Simulation summary

Calculations on hexagonal Mg3Au in P6_3/mmc, No. 194 with LDA (VWN) (remark: doubtful) yield an electronic density of states near the Fermi level (within about 0.2 eV) of 0.301 states/eV per atom.
Calculations on trigonal Te ((11-20) plane strained biaxially by +1.5%) with LDA yield an energy difference ΔE with respect to the unstrained lattice of 3.763 meV/atom and an average of the two in-plane principal stresses (tension taken as positive) of 1.211 GPa.